[r2SCAN] Ba4Pt2Au [I-42d, #122] (remark: metallic, and in good metals electrons carry most of the heat): bulk modulus divided by modulus of rigidity = 2.59, longitudinal sound velocity vL = 2.45 km/s, transverse sound velocity = 1.24 km/s, Debye velocity = 1.39 km/s, T_Debye = 128 K, κ_min = 0.26 W m-1 K-1